Simulation summary

When Ca₂CoCuO₄ (Immm) (Immm order with 50% unlike pairs) is calculated with DFT-PBEsol, the density of states N(E) averaged over approximately EF ± 0.4 eV is 0.606 states/eV per atom, the spin polarization P close to the Fermi level is -48.20 %, the largest single-site spin moment (m_max) is 2.308 μB and the energy difference ΔE with respect to the Cmmm ordered configuration is -31.54 meV per atom.

We ran PET-OMat-S (machine-learned potential) on Fe₇Ru₃PdNi₃ (P4mm) and found that its B0 is 142 GPa.

We ran PET-OMat-S (machine-learned potential) on CaTiPt6 (P4/mmm) and found that its C44 is 90.69 GPa, its Poisson's ratio νH in the Hill approximation is 0.314, its aggregate compressional wave velocity VP is 4.073 km/s, its polycrystalline transverse sound velocity is 2.120 km/s and its Debye temperature (elastic) is 278.9 K.

When RuW₃C₂N₂ (P3m1) is calculated with DFT (r2SCAN), the E_form is 0.00 eV/atom.

When Li8ZrSnO8 (Amm2) is calculated with LDA+U, the volume per atom is 10.3 Å³/atom.

When Ca₂Co₆As₅ (I4/mmm) is calculated with DFT-PBE, the net spin moment is 0.08 μB per atom.

As measured, LaAlO3 (R-3c) has a band gap of 5.6 eV (perovskite). We ran CAM-B3LYP on rhombohedral lanthanum aluminate (R3̄c) and found that its calculated electronic band gap is 8.81 eV.

When Nb₃VCr₂Co₂ (Pmm2) is calculated with HSE12s, the calculated electronic band gap is 0.00 eV.

We ran hybrid DFT (HSE06) on BaAg₂SiSe₂Te₂ (Fmm2) (+3% uniaxial strain along [001]) and found that its calculated electronic band gap is 1.40 eV.

We ran DFT-PBEsol on HfIrFeB₂ (I4̄m2) and found that its E_form is -0.68 eV/atom.

When Gd3S2F4 (I4/mmm) is calculated with DFT-PBEsol, the volume per atom is 16.1 Å³/atom.

We ran PET-OMAD-S (machine-learned potential) on Zn₂Al₃GaTe₈ (C2) (remark: without LO-TO splitting) and found that its highest optical phonon frequency at Γ is 329 cm^-1.